Calculated properties

According to HSE06, a ruthenium substitutional on zinc in zincite (OZn) (charge +3, spin 1/2, about Cs symmetry, nucleus: O with 3 Zn at 1.96 to 1.99 Å and 1 Ru at 2.08 Å, 2.08 Å from the atom with the most spin) has a ¹⁷O Fermi contact term of 3.44 MHz, a ¹⁷O dipolar hyperfine coupling T (A∥ = a_iso + 2T) of -1.75 MHz, a CQ(¹⁷O) of -2.24 MHz, a η_EFG of 0.42, a spin-up minus spin-down electron count in the atom's Voronoi cell of 0.004 electrons and a p contribution to the site's PAW-sphere spin magnetisation of -0.003 electrons. At the HSE06 level, a scandium substitutional on carbon in zinc-blende CSi (remark: not checked against measurements) shows a q_min (lowest stable charge state) of 0.00 e. At the LAK on r2SCAN geometries level, the metal atom (of those within 4 Å) whose 1s level changes most at interstitial H (charge +1) in amorphous ternary oxide containing indium and zinc in a mole ratio of 2 to 1 (remark: such values missed their lab check, which had only other elements; a learned potential made the glass; some sites include a lasting rearrangement of the glass) shows a mean abs(C_Q) of ¹¹⁵In over 4 sites where the atom is In of 286 MHz, a smallest ¹¹⁵In NMR quadrupolar coupling magnitude C_Q among 4 sites where the atom in question is indium of 211 MHz, a highest absolute value of C_Q(¹¹⁵In) across 4 sites occupied by indium of 333 MHz and a standard deviation (1σ) of the magnitude of the ¹¹⁵In quadrupolar coupling constant C_Q over 4 In sites of 54 MHz. According to HSE06, an arsenic substitutional on nitrogen in β-N4Si3 (charge -3, spin 1/2, on the N site with 3 Si at a mean 1.74 Å, about C1 symmetry, nucleus: Si with 3 N at 1.86 to 1.88 Å, 2.67 Å from the atom with the most spin) (remark: this charge is never the stable one; the isotropic part lacks core polarization) has a ²⁹Si isotropic hyperfine coupling constant of 38.1 MHz and an A_dip(²⁹Si) (A∥ = A_iso + 2A_dip) of -13.4 MHz. At the optB88-vdW on rev-vdW-DF2 geometries level, an ordered monolayer of the phosphonic acid C11H25O4P (R-PO(OH)2 → RPO3H* + H*, R = 11-hydroxyundecyl, H* on a surface anion) on bare (-111)-oriented monoclinic HfO2 surface (remark: this kind of calculation missed its lab check; at one density or more, a proton has passed between the heads, so the equation gives their average form; at one density or more, protons moved, so the layer isn't quite the equation's product) shows a molecular surface concentration (2.29 or 4.58, whichever has the lower energy per molecule) of 2.29 molecules/nm². At the ωB97X-D3(BJ) level, an intermediate of the gas-phase ligand exchange AlCl3 + Al(C2H5)3 → Al(C2H5)Cl2 + Al(C2H5)2Cl (singlet, with both the old and the new bonds) shows an Al-Cl internuclear distance for the bond formed in going from reactants to products of 2.29 Å and a Mayer bond order (MBO) of the Al–Cl bond created during the reaction of 0.61. At the r2SCAN+rVV10 level, the reaction Si-N + H2O → Si-OH + H-N of one molecule with one Si-N bond in amorphous silicon nitride with 20 at.% incorporated H (SiN:H, simulated as Si44N62H26) (at one 1.74 Å bond picked for a low transition state, with the attacked Si bonded to 4 N, and the leaving N to 1 H and 2 Si at angles of 115° and 124° to the bond) (remark: not checked against measurements; the glass is a bond-switching model) shows an energy of the pre-reaction complex relative to the gas-phase molecule and the bare glass of 0.03 eV. At the RPBE//rev-vdW-DF2 level, the reaction Ti(C2H4)Cl3* → TiCl3* + C2H4* on Al-terminated Al3Ti(110) (remark: this method puts whole depositions too far uphill) shows a ΔE_rxn (species adsorbed separately) of 0.43 eV. According to r2SCAN, an O atom (bonded to 2 In and 2 Zn; 2.50 Å from the defect) at an O vacancy (charge 0; the missing O was bonded to 2 In and 2 Zn; nearest metals Zn at 1.7 Å, In at 2.0 Å, In at 2.1 Å, Zn at 2.4 Å and In at 3.2 Å) in a-In–Ga–Zn–O with cation ratio In:Ga:Zn = 1:1:2 (remark: not checked against measurements; a learned potential made the glass; with the core hole its sign may differ) has an initial-state ΔBE(O 1s) vs. the O mean in the defect-free film of 0.65 eV and a defect-induced initial-state shift in the O 1s binding energy of the same atom of 0.16 eV. At the HISS level, N on O's site in amorphous In-Zn oxide (In:Zn = 5:1) (at an O site originally bonded to Zn at 1.86 Å, Zn at 1.98 Å, In at 2.04 Å, Fermi level at the conduction band minimum, against ½N2 and ½O2) (remark: a learned potential made the glass; not checked against measurements, and a related check on crystals missed; a single hole may be bound too weakly; one site in one model) shows a charged-state formation energy (q = 0) of 4.40 eV. According to r2SCAN+rVV10//rev-vdW-DF2, an adlayer of chd on Ir(111) (1.03 nm² cell, chd: 1,3-cyclohexadiene) (remark: not checked against measurements; at best metastable in rev-vdW-DF2; a forced packing, past saturation) has an adsorption energy per adsorbate averaged over the adlayer, 3.9 per square nanometre, negative if bound of -1.62 eV. According to HSE06, the polar Pca2₁ phase of ZrO2 with 12.5 cat.% Sc and 12.5 cat.% Nb (stress-free, one quasi-random Zr24Sc4Nb4O64 cell) has an average clamped static dielectric constant of 26.6, a long-axis (a) static dielectric constant, strain-clamped of 22.1, a low-frequency dielectric constant along [010], clamped cell of 28.8 and a static dielectric constant parallel to the polarization axis c at constant strain of 29.1. At the ωB97M-V//ωB97X-D3(BJ) level, the gas-phase dissociation V(O)Me2 → V(O)Me + CH3 (remark: not checked against measurements) shows a bond cleavage energy at 0 K of 2.45 eV. According to ωB97X-D3(BJ), gaseous Zr(NMe2)2(OH)2⁻ (doublet, anion of: bis(dimethylamido)dihydroxozirconium) (remark: the ion is at best metastable) has an energy of zero-point vibrations of 5.044 eV. At the harmonic transition-state theory on r2SCAN+rVV10//rev-vdW-DF2 level, bond cleavage in N2H4* yielding NH2NH* and H* on the (0001) facet of Ru after preadsorption of 1.3 C5H4Et per nm² (1.59 nm² cell) (remark: the same calculation in rev-vdW-DF2 missed its lab check on clean surfaces' barriers; any barrier to entering the layer is left out) shows a log10 of the probability of reaction per impinging gas molecule at 300 °C, provided the layer does not block it of 0.0. At the RPBE level, a 5-atom Pt cluster on Mo(110) (unreacted with the surface) (remark: the same calculation in r2SCAN+rVV10 missed its lab check) shows an energy of the heaped or upright form less the flat-lying form of 2.21 eV. According to RPBE//rev-vdW-DF2, the reaction SiCl3I(a) → SiCl2I(a) + Cl(a) on RhSi(011) in the MnP structure with Si termination (axes b < a < c) (remark: further bonds break past the saddle; the reactant is unbound in this method, so this means little) has an energy barrier for the surface reaction from the adsorbed initial state of 0.45 eV. At the r2SCAN + T-matrix and Boltzmann transport level, a sodium substitutional on aluminum in alpha-Al2O3 in R-3c (charge -2, no free-carrier scattering, 1e20 defects/cm³, averaged over directions) (remark: this method missed its lab check on dopants that give free carriers; the defect's scattering is probably a little low) shows a lattice thermal conductivity κL at 300 K including only the force-constant perturbation of the defect of 33.6 W/(m·K). According to HSE06 on r2SCAN geometries, an O atom (bonded to 3 Ga and 1 Zn; to 2 Ga and 1 Zn without the defect; 3.01 Å from the defect) at interstitial H (charge -1; as H on metal; nearest metals Zn at 1.6 Å, Ga at 1.9 Å, Zn at 2.3 Å, Ga at 2.8 Å and Ga at 3.0 Å) in a-In–Ga–Zn–O with cation ratio In:Ga:Zn = 2:3:1 (remark: such values missed their lab check; a learned potential made the glass; usually not the lowest form at this charge) has a ¹⁷O quadrupole coupling C_Q (eQV_zz/h) of -2.31 MHz. According to r2SCAN+rVV10, an M-phase (P21/c) ZrO2 (001) film with 6 layers of metal ions and vacuum on both sides (with 2 × (O replaced by NH) on each face per 27 Å² cell) (remark: not checked against measurements) has a mean metal–ligand bond distance ⟨d⟩ in metal layer 1 numbered from the surface and averaged over the two faces of 2.088 Å, a mean metal–ligand bond distance ⟨d⟩ in metal layer 2 numbered from the surface and averaged over the two faces of 2.146 Å and a mean metal–ligand bond distance ⟨d⟩ in metal layer 3 numbered from the surface and averaged over the two faces of 2.141 Å. According to HSE06 (relaxed in HSE06), V_O in amorphous In-Ga-Zn-O (In:Ga:Zn = 2:1:2 at. ratio) (mean over sites, Fermi level at the conduction band minimum, against ½O2) (remark: a learned potential made the glass; not checked against measurements) has a charged-state formation energy (q = +2) of 2.90 eV. According to r2SCAN, a Ga atom (bonded to 4 O; 3.99 Å from the defect) at an O vacancy holding one H (charge -1; as H on metal; the missing O was bonded to 1 Ga and 3 Zn; nearest metals Zn at 1.4 Å, Zn at 1.9 Å, Zn at 2.0 Å, Ga at 2.3 Å and Zn at 3.3 Å) in amorphous ternary oxide containing gallium and zinc in a mole ratio of 1 to 5 (remark: such values missed their lab check; a learned potential made the glass; it may ionize in a larger cell; metals trap two of the electrons, and in HSE06 such forms are almost never as stable as charge +1) has a gallium-71 quadrupolar coupling C_Q of 29.2 MHz and a quadrupolar asymmetry of 0.46. At the r2SCAN ΔSCF level, a vacancy of Se next to a vacancy of Se in 2H-WSe2 in P63/mmc (2H polytype, at the measured lattice, charge 0, atom: Se with 3 W at 2.51 to 2.56 Å, 3.2 Å from the defect) (remark: such values missed their lab check, which had only other elements) shows a Se 3d binding energy shift with respect to the pristine bulk of 0.08 eV, an initial-state Se 3d binding-energy shift with respect to the pristine crystal of 0.11 eV and a core-hole screening component of the selenium 3d XPS chemical shift vs. the defect-free crystal of -0.03 eV. At the r2SCAN+rVV10 level, a vacancy of Si in free-standing monolayer WSi2N4 (remark: a further charge may be stable) shows a thermodynamically stable charge state with the Fermi level at mid-gap of -2 e.